Formula, Case, Method, Remark, Result
surface decomposition of AlH(CH3)Cl* to AlH(CH3)* + Cl* on the Al termination of Al3Ta(110), -, optB88-vdW//rev-vdW-DF2, the same calculation in rev-vdW-DF2 missed its lab check; the top lies below the separated reactants or products, "reaction barrier measured from the adsorbed reactant 0.40 eV; E_a,app (from the gas-phase reactant) -1.57 eV"
the reaction Ru(acac)3* → Ru(acac)2* + acac* on Ru(0001) precovered with 0.6 acac per nm², "1.59 nm² cell, acac: acetylacetonate", RPBE//rev-vdW-DF2, "the barrier may be too high, as the path starts above the reactants' lowest state; DFT didn't follow the whole path; the reactant is unbound in this method, so this means little", reaction barrier measured from the adsorbed reactant 0.38 eV
scission of SiH3Cl* into SiH3* and Cl* on the (100) face of the δ phase of Ni2Si terminated by Ni (axes b < a < c), -, optB88-vdW//rev-vdW-DF2, "the same calculation in rev-vdW-DF2 missed its lab check; the barrier may be too low, as DFT didn't follow the whole path; it probably has a faster way to split", "reaction barrier measured from the adsorbed reactant 0.64 eV; E_a,app (from the gas-phase reactant) -1.06 eV"
H-elimination step cyclo[C(CH3)CH2CH2CH2CH2]* → cyclo[C(CH3)CH2CH2CH2CH]* + H* on an Al3Sc(111) slab with Al/Sc termination, -, r2SCAN+rVV10//rev-vdW-DF2, the same calculation in rev-vdW-DF2 missed its lab check, reaction barrier measured from the adsorbed reactant 0.57 eV